Simulation summary

crystal; case; method; remark; stable charge across the gap of amorphous InGaZn4O7 [e]
substitutional Ta on an Hf site near the amorphous HfO2/amorphous InGaZn4O7 interface; at a depth of 0.8 Å in amorphous HfO2 from interface 1, 5-fold coordinated by O; r2SCAN meta-GGA; "one site in one model; shallow levels aren't counted; includes a wider rearrangement of the stack"; 1